L12 ZrIr3 (Pm-3m) | PBE | density: 17.63 g/cm³ | energy above competing phases: -216 meV/atom | cohesive energy: 7.79 eV/atom | states at Fermi level: 0.73 per eV per atom
IrTh (Pm-3m) | PBE | density: 15.40 g/cm³ | energy above competing phases: 293 meV/atom | cohesive energy: 7.52 eV/atom | states at Fermi level: 0.80 per eV per atom
AlInMgO4 (P2/m) | r²SCAN+rVV10 | density: 4.95 g/cm³ | cohesive energy: 5.54 eV/atom
ScNa2O2F (P-3m1) | BEEF-vdW | density: 3.19 g/cm³
crednerite (MnCuO2) | r²SCAN+U | density: 5.40 g/cm³ | energy above competing phases: -20 meV/atom; vs measured: density 5.3 g/cm³ (crednerite)
Ga2Rh3Ge5 (I4/mmm) | r2SCAN | density: 8.26 g/cm³ | energy above competing phases: 8 meV/atom | cohesive energy: 4.54 eV/atom | states at Fermi level: 0.21 per eV per atom
BeZnTe2 (Pmc2_1) | r²SCAN+rVV10 | density: 5.44 g/cm³ | energy above competing phases: 18 meV/atom | cohesive energy: 3.12 eV/atom
ZrIr3B4 (P63/m) | r2SCAN | density: 13.44 g/cm³ | energy above competing phases: 4 meV/atom | cohesive energy: 7.05 eV/atom | states at Fermi level: 0.32 per eV per atom